Calculated properties

[r²SCAN] Ca2SnGe (P21/m): density of states at the Fermi level = 0.38 per eV per atom
[r²SCAN] LaAu3Si2 (C2/m): nearest-neighbour spacing d(Si–Si) = 2.35 Å, closest Au–Si contact distance = 2.46 Å, closest La–Au contact distance = 3.22 Å
[r²SCAN] NaRa2IrO6 (Fm-3m): total magnetic moment per atom = 0.00 μB per atom
[r²SCAN] SrMgIn (Pnma, No. 62): closest Mg–In contact distance = 2.97 Å, closest Sr–In contact distance = 3.51 Å
[HSE06] KFeCr2O7(O2) (P2_1/m, No. 11): magnitude of the largest Fe magnetic moment within atomic spheres = 3.96 μ_B, magnitude of the largest O magnetic moment within atomic spheres = 0.16 μ_B
[r²SCAN] AcAuSbH (P3m1, No. 156): G = 39.9 GPa, tensile modulus = 101 GPa, Poisson's ratio = 0.26, ρ = 10.1 g/cc, incompressibility K = 69.3 GPa, universal elastic anisotropy (AU) = 1.5
[HSE06] CdI2-type vanadium diiodide: magnitude of the largest V magnetic moment within atomic spheres = 2.70 μ_B
[HSE06] KTlCaCl6 (P-31c, No. 163): computed minimum direct band gap = 3.88 eV, computed band-gap energy (incl. SOC) = 3.87 eV, computed Eg^dir (with SOC) = 3.87 eV
[r2SCAN+U+rVV10] molybdenum pentoxide (Pmmn, No. 59): separation of the two highest valence bands in the VBM spin channel = 0.00 eV
[r²SCAN] Li4O(CO3) (Cm): formation energy = -1.94 eV per atom
[r²SCAN] type-II clathrate CsNa2Si17 (remark: metallic, and in good metals electrons carry most of the heat): Pugh ratio (K/G) = 1.38, speed of sound (longitudinal) = 7.69 km/s, transverse wave speed cT = 4.67 km/s, mean sound velocity vm = 5.16 km/s, Debye temperature TD = 565 K, minimum phonon thermal conductivity = 1.3 W/(m K) [experiment: Debye temperature = 416 K (type-II clathrate, single crystal, single-crystal X-ray diffraction)]
[r²SCAN] Zr2IrAs (P21/m): number of electrons in occupied 4d states per Zr atom = 3.0, normalized first moment of the occupied Zr 4d projected density of states about EF = -2.52 eV, number of electrons in occupied 5d states per Ir atom = 7.9, normalized first moment of the occupied Ir 5d projected density of states about EF = -3.23 eV, number of electrons in occupied 4s states per As atom = 1.6, normalized first moment of the occupied As 4s projected density of states about EF = -12.04 eV
[r²SCAN] LaMgPt2 (R-3m): principal EFG component Vzz at the La site = -6.27 ×10²¹ V/m², EFG asymmetry parameter η at the La site = 0.00, magnitude of the La quadrupole coupling constant = 31.2 MHz, highest ν_NQR(La) = 6.69 MHz, principal EFG component Vzz at the Mg site = 2.53 ×10²¹ V/m², EFG asymmetry parameter η at the Mg site = 0.00
[r²SCAN] Ti10BSb6 (P-31m, No. 162): number of electrons in occupied 5p states per Sb atom = 3.7, normalized first moment of the occupied Sb 5p projected density of states about EF = -4.07 eV
[r2SCAN shifted to the HSE06 gap] MgInGaS4 (Imma, No. 74): computed energy difference ΔE (absorption onset minus band gap) = 0.22 eV, photon energy hν at the 10 per micron onset of direct absorption = 3.56 eV, direct optical absorption coefficient α at λ = 589 nm = 1.4 per μm, theoretical maximum power conversion efficiency of a 0.5 μm thick solar cell from direct absorption = 20.4 %
[r2SCAN+rVV10] K2PmScSe4 (P2/m, No. 10): splitting of the top two valence bands = 0.00 eV